DFT results

m-ZrO2, Ru_Zr defect, total magnetic moment 3 μB for q = +1 and 2 μB for q = 0 / DD-r²SCAN / configuration coordinate displacement ΔQ for the +1/0 transition 1.50 amu^½ Å / maximum atomic displacement between charge states +1 and 0 0.14 Å
c-Si, Zn_Si–C_Si center, total magnetic moment 1 μB for q = -1 and 0 μB for q = -2 / DFT-HSE06 / configuration coordinate displacement ΔQ for the -1/-2 transition 1.50 amu^½ Å / maximum atomic displacement between charge states -1 and -2 0.10 Å